{"formula": "La4SeS3O4", "sg": "Cm, #8", "case": "at 2 GPa", "xc": "DFT (r2SCAN)", "remark": "doubtful", "hole effective mass (harmonic mean over directions) [m_0]": 0.848}
{"formula": "keatite (SiO2)", "sg": "P43212", "xc": "MVS", "remark": "doubtful", "hole effective mass (harmonic mean over directions) [m_0]": 3.140}
{"formula": "C22H18B2", "sg": "P21/c, #14", "xc": "rVV10", "hole effective mass (harmonic mean over directions) [m_0]": 2.986}
{"formula": "CsMg3ZnPAs2", "sg": "Pmm2, #25", "case": "ε_biax = -1.5% in the (010) plane", "xc": "DFT (PBEsol)", "hole effective mass (harmonic mean over directions) [m_0]": 0.368, "median optical transition energy [eV]": 3.824, "strain energy per atom [meV atom⁻¹]": 2.843, "half-trace of the in-plane stress tensor (compression negative) [GPa]": -1.215}
{"formula": "Y3InAlN5", "sg": "R3m", "case": "on the lattice of Sc3InAlN5", "xc": "DFT (PBEsol)", "hole effective mass (harmonic mean over directions) [m_0]": 0.639}
{"formula": "MgHgZnS3", "sg": "Imm2, #44", "xc": "DFT (PBEsol)", "hole effective mass (harmonic mean over directions) [m_0]": 0.381}
{"formula": "WMoS3Te", "case": "ultrathin sheet, in-plane strain: +1.6%, biaxial", "xc": "GLLB-SC", "hole effective mass (harmonic mean over directions) [m_0]": 1.992}
{"formula": "AgAlHfSe4", "sg": "I-4, #82", "xc": "DFT (PBEsol)", "remark": "doubtful", "hole effective mass (harmonic mean over directions) [m_0]": 1.242}
{"formula": "Mg5HgO6", "sg": "C2/m, #12", "xc": "DFT (r2SCAN)", "hole effective mass (harmonic mean over directions) [m_0]": 1.173}
{"formula": "tetragonal zircon BiVO4", "xc": "DFT (PBEsol)", "hole effective mass (harmonic mean over directions) [m_0]": 0.756, "shear modulus (VRH average) [GPa]": 37.11, "Hill-averaged Young's modulus [GPa]": 101.1, "elastic stiffness coefficient c11 [GPa]": 202.0, "elastic stiffness coefficient c12 [GPa]": 44.88}
{"formula": "hexagonal La2O3", "sg": "P-3m1, #164", "case": "sheared by +1.5% between the [1-100] and [0001] axes", "xc": "hybrid DFT (HSE06)", "remark": "doubtful", "hole effective mass (harmonic mean over directions) [m_0]": 1.575}
{"formula": "LaFCl2", "sg": "R3m", "case": "+1.5% uniaxial strain along [1-100], other dimensions held", "xc": "vdW-DF2", "hole effective mass (harmonic mean over directions) [m_0]": 1.195, "strain energy per atom [meV atom⁻¹]": 1.301, "applied uniaxial stress (σ > 0 for tension) [GPa]": 1.393}